Computed values

With HSE06, we obtain for a (001) slab of sodium hydrogen difluoride (NaHF2) [Pnnm, No. 58] (6.9 Å thick layer) an EA of 1.21 eV.

With PBEsol, we obtain for the neutral Br vacancy in Tl5Te2Br [I4/mcm, No. 140] (supercell size: 32 atoms) a theoretical gap between the highest occupied and lowest unoccupied levels of 0.000 eV and a theoretical largest energy gap near the Fermi level of 0.360 eV.

Calculations on LaBrI2 [Cmcm, No. 63] with HSE12s yield a theoretical energy band gap of 3.29 eV.

Calculations on a (100) slab of WRh2Co (~8 Å thick ({0001} of the parent hexagonal lattice), outermost Co replaced by Mo) with HSE06 (remark: doubtful) yield a work function Φ of 5.29 eV.